Simulation summary

r²SCAN gives Ag at the Σ5 (001) twist grain boundary in fcc Rh (substituting for Rh, 2.77 solute atoms per nm²) a shortest Ag-Rh distance of 2.78 Å, a Bader charge of the Ag solute of 0.08 e and an expansion normal to the boundary, relative to the clean one of 0.05 Å.